First-principles data

DFT-r2SCAN run on 2H-WSe2 (P63/mmc), N on Se's site next to Ta on W's site, 2H polytype, at the measured lattice, charge 0, atom: Ta with 1 N at 2.02 Å and 5 Se at 2.58 to 2.62 Å, part of the defect finished: Ta Bader charge q (ground state) = 1.71 e
DFT-HSE06 run on monoclinic HfO2 (P21/c), Ca on Hf's site next to N on O's site, charge +1, spin 1, on the O site with 3 Hf at a mean 2.08 Å, about C1 symmetry, nucleus: Hf with 6 O at 2.04 to 2.20 Å and 1 N at 2.30 Å, 2.3 Å from the atom with the most spin finished: atomic spin population (Voronoi partitioning) = 0.017 electrons, p-projected spin magnetization within the atom's PAW sphere = 0.004 electrons, d-orbital spin population in the atom's PAW sphere = 0.006 electrons
harmonic transition-state theory on RPBE//rev-vdW-DF2 run on the reaction Al(CH3)2Cl* → Al(CH3)Cl* + CH3* on Al/Rh-terminated RhAl(110) precovered with 3.0 CH2CHCH2 per nm², 1.01 nm² cell (remark: the barrier may be too high, as the path starts above the reactants' lowest state; may be too fast, as any rise to the separated fragments isn't counted) finished: base-10 logarithm of the forward reaction rate constant in s⁻¹ at 200 °C = 4.8, base-10 logarithm of the forward reaction rate constant in s⁻¹ at 300 °C = 6.1, base-10 logarithm of the forward reaction rate constant in s⁻¹ at 400 °C = 6.9, log10(reaction probability per collision from the gas) at 300 °C, site blocking by the layer ignored = -13.4
PBE0-D3(BJ)/SMD//B3LYP-D4 run on aqueous oxidation of the Si-H bond of Si-H at a corner of a ten-atom cage cut from silicon and capped with H, as on a (111) face (a cluster model of silicon) by ClO⁻, 3 further explicit waters, etchant at 1 mol/L, multistep oxidation (remark: this method missed its lab check) finished: reactant-complex free energy at 25 °C, referenced to the free reactants = 44.5 kJ/mol, free energy of the Si–O bond-forming transition state TS1 relative to the isolated reactants at 25 °C = 57.6 kJ/mol, ΔG(INT) vs. separated reactants (adduct, 25 °C) = 43.0 kJ/mol, ΔG of TS2 relative to the separated reactants (H–O formation, Si–H and O–Cl cleavage, 25 °C) = 76.4 kJ/mol, free energy of the product complex with respect to the isolated reactants at 25 °C = -356.3 kJ/mol
LC-ωPBE-D3(BJ)/SMD//B3LYP-D4 with no outer waters run on aqueous conversion of [Ru(C6H5O7)(OH)(H2O)2] (octahedral, triplet, ligand bound by 1 alcohol O and 2 carboxyl O, protonated at carboxyl O) to [Ru(C6H6O7)(OH)2(H2O)] (trigonal bipyramidal, singlet, ligand bound by 1 alcohol O and 1 carboxyl O, protonated at carboxyl O ×2), balanced by liquid water; ligand, in any protonation state: citrate (remark: not checked against measurements) finished: standard free energy change ΔG° at 25 °C = 26.5 kJ/mol
harmonic transition-state theory on optB88-vdW//rev-vdW-DF2 run on the reaction Ru(Me-amd)2(CO)2* → Ru(CH3NC(CH3)NCH2)(Me-amd)(CO)2* + H* on Ru(0001) precovered with 7.5 O per nm², 1.59 nm² cell, Me-amd: N,N'-dimethylacetamidinate (remark: the same calculation in rev-vdW-DF2 missed its lab check on clean surfaces' barriers; may be too fast, as any rise to the separated fragments isn't counted) finished: base-10 logarithm of the forward reaction rate constant in s⁻¹ at 200 °C = 8.2, base-10 logarithm of the forward reaction rate constant in s⁻¹ at 300 °C = 9.0, base-10 logarithm of the forward reaction rate constant in s⁻¹ at 400 °C = 9.6, log10(reaction probability per collision from the gas) at 300 °C, site blocking by the layer ignored = 0.0
r²SCAN+rVV10 run on B-for-Si substitution at the bilayer-graphene/Pnma NiSi(010) coincidence interface, most stable site, one solute atom per 1.13 nm², matched at 4:21 surface cells, rotated by 12.6°, graphene strained by 2.4% and 1% (remark: an idealized interface, with no sites tried inside the graphene) finished: nearest Ni neighbor distance of the B solute = 1.99 Å, nearest Si neighbor distance of the B solute = 2.37 Å, Bader charge of solute B = -0.24 e, site volume of the B solute from Voronoi tessellation = 9.0 Å^3
DFT-HSE06 run on cubic yttrium sesquioxide (Ia3̄, cubic), vacant O site adjacent to Al at the Y position, charge +1, spin 1/2, on the Y site with 6 O at a mean 2.28 Å, about C1 symmetry, nucleus: O with 1 Al at 1.88 Å and 3 Y at 2.39 to 2.55 Å, 4.38 Å from the atom with the most spin finished: smallest-magnitude principal value of the ¹⁷O hyperfine tensor = -10.6 MHz, principal component of A(¹⁷O) with the second-largest magnitude = -10.8 MHz, ¹⁷O A-tensor eigenvalue of largest magnitude = -15.9 MHz, core-polarisation term of the isotropic ¹⁷O HFCC = 1.03 MHz
optB88-vdW//rev-vdW-DF2 run on reaction Rh(Me-amd)(CO)2* → Rh(Me-amd)(CO)* + CO* on Rh(111) precovered with 1.9 Me-amd per nm², 1.57 nm² cell, Me-amd: N,N'-dimethylacetamidinate (remark: the same calculation in rev-vdW-DF2 missed its lab check on clean surfaces' barriers) finished: barrier height from the adsorbed reactant to the transition state = 0.32 eV, energy of the activated complex relative to the reactant in the gas phase = -3.12 eV
DD-r²SCAN run on α-quartz silicon(IV) oxide (P3₂21, trigonal), Al at the Si position adjacent to Al at the Si position, in its lowest form at each charge (remark: the supercell may bias an open shell's anisotropy; not checked against measurements) finished: lowest of the three principal elastic dipole components, charge -1, Fermi level pinned to the VBM (positive = lattice dilation) = 1.2 eV, middle principal elastic dipole moment at charge -1, Fermi level at VBM (sign convention: positive expands the crystal) = 4.1 eV, largest elastic dipole eigenvalue at charge -1, Fermi energy at the valence-band maximum (positive if the lattice expands) = 7.1 eV
optB86b-vdW on r²SCAN geometries run on tantalum(III) nitride (P6̄m2, hexagonal), Fe at the Ta position, rich limits set by the pure elements or spontaneous vacancies, ignoring other compounds (remark: not checked against measurements) finished: dissolution energy of Fe from bulk Fe (Ta-rich) = 2.73 eV, dissolution energy of Fe from bulk Fe (N-rich) = 0.06 eV
r²SCAN+rVV10//rev-vdW-DF2 run on SiH2CH3 adsorbed on Ni/Si-terminated NiSi(111) precovered with 1.3 iPr-amd per nm², 1.54 nm² cell, iPr-amd: N,N'-diisopropylacetamidinate (remark: the same calculation in rev-vdW-DF2 missed its lab check on clean surfaces) finished: formation energy relative to CH₄(g), SiH₄(g) and H₂(g) = -0.69 eV
harmonic transition-state theory on rev-vdW-DF2 run on reaction IrCp(CO)2* → Ir(CO)2* + (Cp)* on Ir(211) precovered with 5.5 H per nm², 1.82 nm² cell (remark: this method missed its lab check on clean surfaces' barriers; the saddle is mainly another motion than the bond's breaking; may be too fast, as any rise to the separated fragments isn't counted) finished: log10(reaction probability per collision from the gas) at 300 °C, site blocking by the layer ignored = 0.0
DFT-r2SCAN run on amorphous indium-gallium oxide (1:2 In:Ga), O atom (bonded to 1 In and 2 Ga; 3.00 Å from the defect) at interstitial H (charge -1; as H on metal; nearest metals Ga at 1.6 Å, Ga at 2.2 Å, Ga at 2.6 Å, In at 2.8 Å and Ga at 3.1 Å) (remark: not checked against measurements; a learned potential made the glass; usually not the lowest form at this charge; without the cell's charged background, about 0.2 eV higher per unit of positive charge; with the core hole its sign may differ) finished: initial-state O 1s binding energy relative to the average for oxygen in the defect-free film = 0.46 eV, change in the atom's initial-state O 1s binding energy on introducing the defect = -0.02 eV
DD-r²SCAN + one-dimensional multiphonon theory with HSE06 coupling run on hexagonal gallium mononitride, vacant N site adjacent to B at the Ga position, net spin 1 μB at charge +2 and 0 μB at charge +1, in a metastable form at charge +1 (remark: one charge is never the lowest (negative U); from an extrapolated curve; other routes probably dominate; such values missed their lab check badly, and real capture can be far faster) finished: direct multiphonon electron capture cross-section at 300 K, charge state +2 = 1.5e-20 cm²
LDA + Kubo-Greenwood on PBEsol geometries run on Al (Fm-3m), randomly placed Ge atoms on Al sites, 12.0 per 100 lattice sites, atoms at rest, averaged over directions finished: residual resistivity ρ0 = 6.3 micro-ohm cm, residual resistivity per unit defect concentration = 0.52 μΩ cm per % of sites
LC-ωPBE-D3(BJ)/SMD//B3LYP-D4 run on aqueous-phase process H₃PO₄ + SiH(OH)(GeH₃)₂ → H₂O + P(O)(OH)₂(OSiH(GeH₃)₂), undissociated molecules at 1 mol/L in pure water, no explicit solvent (remark: checked against only a few measurements) finished: Gibbs free energy of reaction at 25 °C = -1.7 kJ/mol
PBEsol ΔSCF on r²SCAN+rVV10 geometries run on bare, unpassivated (100) TiN, C atom (in C4H12NSi; bonded to N and 3 C) of the adsorbed product of the step SiH2(NHtBu)2 → SiH2(NHtBu)* + NHtBu*, coverage 0.86 per nm² (remark: its lab check passed, but had no case like this; the program warned about the relaxation's electronic state; the product may have lower forms; the hole is probably overscreened in this small cell) finished: C 1s binding energy (referenced to the Fermi level, calibrated to one measured line) = 287.62 eV
ωB97M-V/SMD//B3LYP-D4 run on breaking of the Si-O bond in a cluster model of SiO₂, Si(OH)₂F-OSi(OH)₃, on reaction with HF₂⁻ in the aqueous phase, 1 further explicit water, etchant at 1 mol/L, associative path (remark: this method missed its lab check; with so few waters the separated reactants lie too high, so the etchant seems too reactive) finished: electronic energy of the reactant complex relative to the isolated reactants = -82.2 kJ/mol, Eel(TS1, Si-F formation) − Eel(separated reactants) = -57.8 kJ/mol, relative electronic energy of the adduct intermediate (separated reactants set to zero) = -78.0 kJ/mol, ΔE(TS2, Si–O cleavage + H transfer) vs. separated reactants = -43.1 kJ/mol, product complex (PC) electronic energy relative to infinitely separated reactants = -101.8 kJ/mol
HSE06-D3(BJ)//r²SCAN+rVV10 run on clean (101̄0) facet of wurtzite-phase ZnO, reaction WF5* → WF4* + F* (further dissociation; following WF6 → WF5* + F*; the grafted W is bonded to one O of the surface), 1.34 nm² cell (remark: not checked against measurements; the initial surface has a lower form) finished: E_rxn = 0.10 eV, reaction energy for forming the product at the most favourable site found = -1.37 eV
r²SCAN+rVV10 run on monoclinic (P21/c) HfO2 with Mg on 6.25% of the cation sites and compensating vacancies on 3.12% of the O sites, clamped to the polar phase's (111) plane at -2% biaxial strain, in its own lowest orientation, one quasi-random Hf30Mg2O62 cell (remark: the monoclinic phase is strongly distorted) finished: mean Born effective charge on Mg atoms = 2.25 e, mean Born effective charge on Hf atoms = 5.09 e, mean Born effective charge on O atoms = -2.54 e
r²SCAN on HSE06 geometries run on sinoite (disilicon dinitride oxide), Mn at the Si position, charge 0, spin 3/2, about C1 symmetry, nucleus: Si with 1 O at 1.62 Å and 3 N at 1.72 to 1.73 Å, 2.97 Å from the atom with the most spin finished: atomic spin population (Voronoi partitioning) = 0.009 electrons
harmonic transition-state theory on r²SCAN+rVV10//rev-vdW-DF2 run on reaction Zr(MeCp)2(CH3)* → Zr(MeCp)2* + CH3* on Al-terminated D023-ZrAl3(110) (remark: the same calculation in rev-vdW-DF2 missed its lab check on barriers) finished: base-10 logarithm of the forward reaction rate constant in s⁻¹ at 200 °C = 5.4, base-10 logarithm of the forward reaction rate constant in s⁻¹ at 300 °C = 6.7, base-10 logarithm of the forward reaction rate constant in s⁻¹ at 400 °C = 7.6, log10(k_rev/s⁻¹) at 300 °C, per site at unit coverages = 4.0
DFT-r2SCAN run on amorphous phase of In-Ga-Zn-O with 2:1:3 cation stoichiometry, H atom (neighbours Zn at 1.61 Å (which has 3 O), Zn at 1.80 Å (3 O); nearest O at 2.65 and 2.66 Å) at an O vacancy holding one H (charge -1; as H on metal; the missing O was bonded to 2 In and 2 Zn; nearest metals Zn at 1.5 Å, In at 1.7 Å, Zn at 2.1 Å, In at 2.5 Å and In at 3.5 Å) (remark: such values missed their lab check, which had only other elements; a learned potential made the glass; it may ionize in a larger cell; metals trap two of the electrons, and in HSE06 such forms are almost never as stable as charge +1) finished: ²H C_Q = 0.055 MHz, quadrupole asymmetry parameter η = 0.51
r²SCAN on r²SCAN+rVV10 geometries run on clean W(110) surface, adsorbed product of the step WF5* → WF4* + F* (earlier: WF6 dissociates at its bond to F), coverage 0.88 per nm² (remark: the product may have lower forms) finished: work function of the adsorbate-covered surface = 5.04 eV
ωB97M-V//r²SCAN+rVV10 run on otherwise clean GaAs(110) surface, reaction SH* → S* + H* (decomposition of an adsorbed fragment; the group's H moves to a surface As atom that is bonded to its site) at two bonded surface atoms (Ga-SH and As-H), 1.35 nm² cell (remark: not checked against measurements) finished: reaction energy for forming the product at the most favourable site found = 0.95 eV
DFT-HSE06 run on diamond cubic elemental silicon (Fd3̄m, cubic), substitutional Pt impurity adjacent to a substitutional Ga impurity, charge 0, spin 1/2, about Cs symmetry, nucleus: Si with 4 Si at 2.35 to 2.36 Å, 5.99 Å from the atom with the most spin, mean of 2 alike (remark: the isotropic part lacks core polarization) finished: ²⁹Si isotropic hyperfine coupling constant = -13.2 MHz, anisotropic ²⁹Si hyperfine constant b (A∥ = a + 2b) = -2.42 MHz
DFT-HSE06 run on β-gallium sesquioxide (C2/m, monoclinic), Si at the Ga position adjacent to Be at the Ga position, charge +1, spin 1/2, on the Ga site with 4 O at a mean 1.84 Å and the Ga site with 4 O at a mean 1.84 Å, about Cs symmetry, nucleus: Ga with 6 O at 1.92 to 2.08 Å, 4.2 Å from the atom with the most spin, mean of 2 alike (remark: the isotropic part lacks core polarization) finished: smallest-magnitude principal value of the ⁶⁹Ga hyperfine tensor = -2.71 MHz, ⁶⁹Ga A-tensor eigenvalue of intermediate magnitude = -3.30 MHz, principal value of A(⁶⁹Ga) with the greatest magnitude = -3.46 MHz
PBE0-D3(BJ)//ωB97X-D3(BJ) (ωB97X-V for some structures) run on product adduct of the vapor-phase abstraction step ReF₆ + CH₃ → ReF₅ + CH₃F, triplet (remark: not checked against measurements; strong spin-orbit coupling is left out) finished: H − H(separated reactants) at 298 K = -148.5 kJ/mol
DFT-r2SCAN run on antipolar orthorhombic (Pbca) ZrO2 with In on 6.25% of the cation sites and compensating vacancies on 1.56% of the O sites, clamped to the polar phase's (111) plane at 0% biaxial strain, in its own lowest orientation, one quasi-random Zr30In2O63 cell (remark: not checked against measurements) finished: total energy difference with respect to the Pca2_1 ferroelectric film = -7.0 meV per formula unit
rev-vdW-DF2 run on pristine (110) face of RuAl, ordered monolayer of the carboxylic acid C19H38O2 (R-COOH → RCOO* + ½ H2, R = octadecyl), 3.19 molecules per nm², 2 per cell (remark: this kind of calculation missed its lab check; r2SCAN+rVV10's magnetism here may be an artefact; such changes were mostly too negative) finished: work function change upon coating = -1.07 eV
ωB97M-V//ωB97X-D3(BJ) run on NCO⁺ formation by elimination of neutral Y(NCO)₂ from gas-phase Y(NCO)₃⁺ (remark: not checked against measurements) finished: energy of dissociation at 0 K = 6.84 eV